Computed values

KCl2 [I4/mmm]
functional: r2SCAN+rVV10
magnetic moment: 0.0 μB per atom

Ga2PdY [Cmcm]
functional: DFT-PBE
magnetic moment: 0.0 μB per atom